DFT results

With HSE06 hybrid DFT, we obtain for barium pyrocarbonate (BaC<sub>2</sub>O<sub>5</sub>) [C2/c, monoclinic] an optical permittivity ε<sub>opt</sub> of 2.13, a minimum optical phonon frequency at q = 0 of 57 1/cm and a maximum zone-center phonon frequency with LO-TO splitting of 1793 1/cm.
With r2SCAN+rVV10, we obtain for Bi2OSe2 [C2/m] a mean atomic volume of 25 Å^3/atom.
With r2SCAN meta-GGA, we obtain for ZnCdSb<sub>2</sub> [P2<sub>1</sub>/c, monoclinic] a maximum directional lattice thermal conductivity at 300 K from the Boltzmann transport equation with r2SCAN of 1.30 W/m·K, an isotope-pure κ<sub>ph</sub> at T = 300 K, averaged over directions (BTE, r2SCAN) of 1.19 W/m·K, a four-phonon contribution to the total scattering rate of heat-carrying phonons at 300 K (BTE, r2SCAN) of 14.0 %, a phonon MFP at 50% of cumulative κ<sub>L</sub> at 300 K from the Boltzmann transport equation with r2SCAN of 72.4 nm, a r2SCAN phonon thermal conductivity in the a direction at 300 K from Boltzmann transport theory of 1.23 W/m·K and a phonon thermal conductivity along b at 300 K from r²SCAN Boltzmann transport calculations of 1.30 W/m·K.
With r2SCAN meta-GGA, we obtain for TiAlLiSe<sub>4</sub> [P2/m, monoclinic] a net magnetization of 0.0 μB per atom.
With HSE06 hybrid DFT, we obtain for ZnIr2Se4 [Fd-3m] (temperature: 300) a κ<sub>L</sub> along c at 300 K (HSE06, phonon BTE) of 19.83 W/m·K.
With the Boltzmann equation for a metal (r2SCAN, scaled by Ziman's formula, with PBEsol's spin-orbit correction), we obtain for Hf<sub>4</sub>ScN<sub>4</sub> [I4/m, tetragonal] a ρ<sub>ph</sub>(77 K) from Ziman's formula (r2SCAN, with any SOC correction) of 3.48 μΩ-cm.
With HSE06 hybrid DFT, we obtain for Y3InTe6 [R3] a calculated E<sub>g</sub> (direct) of 1.47 eV.
With DD-r2SCANH with spin-orbit coupling, we obtain for Pb2TiSnO6 [P4mm] an offset of the lowest direct gap above the band gap computed with DD-r²SCANH of 0.00 eV.
Calculations on Bi<sub>2</sub>Y<sub>2</sub>O<sub>7</sub> [P2<sub>1</sub>, monoclinic] with phonons at Γ and the response to a field (r2SCAN) yield a zero-frequency dielectric constant ε(0) given to AMSET of 23.1 and a ħω_po of 52 meV.
With r2SCAN meta-GGA, we obtain for Sm3O3(PO4) [P21/c] a bulk modulus of 86 GPa.
With r2SCAN+rVV10, we obtain for Sn<sub>2</sub>HgMgP<sub>4</sub> [I-42m, tetragonal] a density ρ of 4.90 g/cc, a decomposition energy ΔE<sub>d</sub> (compound minus competing phases) of 62 meV per atom and a cohesive energy per atom of 3.15 eV/atom.
Calculations on AlInMgS<sub>4</sub> [P2/m, monoclinic] with r2SCAN+rVV10 yield a net magnetization of 0.0 μB per atom.